Compound  Space group  System  Method  Remark  Result
AuSi4Sb2  C2/m  -2% biaxial strain in the (001) plane  PET-OMAD-S (machine-learned potential)  -  total energy per atom referenced to zero strain 7.511 meV atom⁻¹; mean biaxial stress (tension positive) -2.885 GPa
Zr8V  I4/mmm  +3% biaxial strain in the (001) plane, other dimensions held  r2SCAN  doubtful  total energy per atom referenced to zero strain 23.98 meV atom⁻¹